## ordered CsMg0.5Zn0.5P [P-4m2]
PET-OMat-S (machine-learned potential) results
remark: without LO-TO splitting
highest-frequency Γ mode without LO–TO splitting: 318 cm-1

## Lu1 N2 Nb1 [P6_3/mmc]
PET-OMAD-S (machine-learned potential) results
remark: without LO-TO splitting
highest-frequency Γ mode without LO–TO splitting: 658 cm-1

## Co3 Cu1 Ni2 Ta2 [Cmmm]
MACE-MPA-0 (machine-learned potential) results
remark: without LO-TO splitting
highest-frequency Γ mode without LO–TO splitting: 269 cm-1

## CuPt-ordered GaP0.5As0.5 [R3m], at 2 GPa
GFN1-xTB (tight binding) results
remark: without LO-TO splitting
highest-frequency Γ mode without LO–TO splitting: 319 cm-1

## Co4AgRu5 [P4/mmm]
PET-OMat-S (machine-learned potential) results
remark: without LO-TO splitting
highest-frequency Γ mode without LO–TO splitting: 243 cm-1

## LaCuO3 [Ama2]
SevenNet-l3i5 (machine-learned potential) results
remark: without LO-TO splitting
highest-frequency Γ mode without LO–TO splitting: 618 cm-1

## Br4 Cs2 I2 Sn1 [I4/mmm]
BLYP results
remark: without LO-TO splitting
highest-frequency Γ mode without LO–TO splitting: 172 cm-1

## Ca1 Pb2 S3 [P-3m1]
PBEsol results
remark: without LO-TO splitting
highest-frequency Γ mode without LO–TO splitting: 262 cm-1

## B4 N5 Sc1 [I-4]
r²SCAN results
remark: without LO-TO splitting
highest-frequency Γ mode without LO–TO splitting: 1031 cm-1

## C6H28N6S6Ge2 [P-1]
r²SCAN results
remark: without LO-TO splitting
highest-frequency Γ mode without LO–TO splitting: 3429 cm-1

## Al1 Se1, ultrathin sheet, in-plane strain: -2%, biaxial
MACE-MPA-0 (machine-learned potential) results
remark: without LO-TO splitting
highest-frequency Γ mode without LO–TO splitting: 427 cm-1

## Ag2 Au3 Mg1 Sr1 [C2]
PBEsol results
remark: without LO-TO splitting
highest-frequency Γ mode without LO–TO splitting: 280 cm-1

## GaBNAs [Cmm2]
rVV10 results
remark: without LO-TO splitting
highest-frequency Γ mode without LO–TO splitting: 1168 cm-1

## Fe3 Ti5 [Cmmm]
LDA results
remark: without LO-TO splitting
highest-frequency Γ mode without LO–TO splitting: 331 cm-1

## Cu1 Ga1 Hf1 [P-62m]
PBEsol results
remark: without LO-TO splitting
highest-frequency Γ mode without LO–TO splitting: 240 cm-1

## Ti3VMoN5 [R3m]
MACE-MPA-0 (machine-learned potential) results
remark: without LO-TO splitting
highest-frequency Γ mode without LO–TO splitting: 550 cm-1